First-principles data

Calculations on HfZrTiN₃ (P3m1) (biaxially strained by +0.75% in the (0001) plane) with PBEsol yield a relative change in the (0001) interplanar spacing of -0.624 %.
Calculations on In4Te2SeS (P3m1) (-0.5% biaxial strain in the (0001) plane) with PBE+D3(BJ) yield a relative change in the (0001) interplanar spacing of 0.436 %.
With LDA, we obtain for Cd₃S₂Te (P3m1) (biaxially strained by -3% in the (0001) plane) a relative change in the (0001) interplanar spacing of 2.727 %.
Calculations on Ge₃C₂S₂ (P3) (biaxially strained by +1% in the (0001) plane) with r2SCAN yield a relative change in the (0001) interplanar spacing of -0.066 %.
Calculations on α-BFO (biaxially strained by +2.25% in the (0001) plane) with r2SCAN yield a relative change in the (0001) interplanar spacing of -1.307 %.
Calculations on MoCu₅ (R3̄c) (biaxially strained by -1.5% in the (0001) plane) with LDA yield a relative change in the (0001) interplanar spacing of 1.328 %.
With PBEsol, we obtain for ZnS (zinc(II) sulfide) (P6₃mc) (biaxially strained by +4.5% in the (0001) plane) a relative change in the (0001) interplanar spacing of -2.719 %.
Calculations on BaAlSi (P6̄m2) (biaxially strained by -0.5% in the (0001) plane) with r2SCAN yield a relative change in the (0001) interplanar spacing of 0.259 %.
With PBE, we obtain for PbCdSeTe (R3m) (-1.5% biaxial strain in the (0001) plane) a relative change in the (0001) interplanar spacing of 1.636 %.
With PBE, we obtain for SnGe₂N₄ (R3m) (biaxially strained by +2.4% in the (0001) plane) a relative change in the (0001) interplanar spacing of -0.908 %.
With PBE+D3(BJ), we obtain for WMoSe4 (P-6m2) (+1.5% biaxial strain in the (0001) plane) a relative change in the (0001) interplanar spacing of -0.576 %.
With r²SCAN+D3(BJ), we obtain for Sn₂HfS₆ (P3̄m1) (biaxially strained by -1% in the (0001) plane) a relative change in the (0001) interplanar spacing of 0.583 %.
With PBE, we obtain for CrMoN2 (P-3m1) (+1.5% biaxial strain in the (0001) plane) (remark: doubtful) a relative change in the (0001) interplanar spacing of -0.800 %.
Calculations on W2NbCrN4 (P3m1) (+2% biaxial strain in the (0001) plane) with r2SCAN yield a relative change in the (0001) interplanar spacing of -1.010 %.
With PBE+D3(BJ), we obtain for WMoS2Te2 (P3m1) (-1% biaxial strain in the (0001) plane) a relative change in the (0001) interplanar spacing of 0.385 %.
Calculations on Si₂CGe (P3m1) (biaxially strained by +2% in the (0001) plane) with PBEsol yield a relative change in the (0001) interplanar spacing of -0.717 %.
With PBE, we obtain for InGa₃Al₂N₆ (P3m1) (biaxially strained by +2.25% in the (0001) plane) a relative change in the (0001) interplanar spacing of -1.122 %.
Calculations on MnZrO₃ (R3c) (biaxially strained by -1% in the (0001) plane) with PBE yield a relative change in the (0001) interplanar spacing of 1.044 %.
Calculations on W₂N (ditungsten nitride) (P3̄1m) (biaxially strained by -1% in the (0001) plane) with PBE yield a relative change in the (0001) interplanar spacing of 1.395 %.
Calculations on MgZnO2 (R-3m) (+0.75% biaxial strain in the (0001) plane) with PBE yield a relative change in the (0001) interplanar spacing of -0.426 %.
Calculations on Mg₂LaNi₉ (R3̄m) (biaxially strained by -0.5% in the (0001) plane) with PBEsol yield a relative change in the (0001) interplanar spacing of 0.351 %.
With PBE, we obtain for IrV3O6 (R3m) (+3% biaxial strain in the (0001) plane) a relative change in the (0001) interplanar spacing of -6.257 %.
With PBE, we obtain for BaMg₂Bi₂ (P3̄m1) (biaxially strained by +3% in the (0001) plane) a relative change in the (0001) interplanar spacing of -1.940 %.
Calculations on CdZn₅S₆ (P3m1) (biaxially strained by -1.5% in the (0001) plane) with PBEsol yield a relative change in the (0001) interplanar spacing of 0.989 %.
With PBE+D3(BJ), we obtain for In₃GaSe₂S₂ (P3m1) (biaxially strained by +1.5% in the (0001) plane) a relative change in the (0001) interplanar spacing of -1.228 %.
Calculations on 1T-hafnium disulphide (P3̄m1) (biaxially strained by -2% in the (0001) plane) with PBE+D3(BJ) yield a relative change in the (0001) interplanar spacing of 0.697 %.
Calculations on GaAl₆N₇ (R3m) (biaxially strained by +0.5% in the (0001) plane) with PBEsol yield a relative change in the (0001) interplanar spacing of -0.190 %.
With PBE, we obtain for GaAlO3 (R-3) (-1.6% biaxial strain in the (0001) plane) a relative change in the (0001) interplanar spacing of 0.953 %.
Calculations on In₅P₃As₂ (R3m) (biaxially strained by -1.2% in the (0001) plane) with PBEsol yield a relative change in the (0001) interplanar spacing of 0.739 %.
Calculations on CdHgZn₂Se₄ (P3m1) (biaxially strained by +1% in the (0001) plane) with PBEsol yield a relative change in the (0001) interplanar spacing of -0.731 %.
With PBE+D3(BJ), we obtain for laitakarite (Bi₄Se₃) (biaxially strained by +0.8% in the (0001) plane) a relative change in the (0001) interplanar spacing of -0.994 %.
With PBE+D3(BJ), we obtain for PbGa₄Te₇ (P3̄m1) (biaxially strained by -1.5% in the (0001) plane) a relative change in the (0001) interplanar spacing of 1.915 %.